Task: estimate the LDA on r²SCAN+rVV10 geometries result for a free-standing (010) film of 6 cation layers cut from polar orthorhombic (Pca21) ZrO2 (polar axis c, with 2 NH3 taken up on each face per 27 Å² cell) (remark: not checked against measurements; the bare film is only metastable).
Answer: E_ads per NH3 on the clean slab (negative if exothermic) -1.592 eV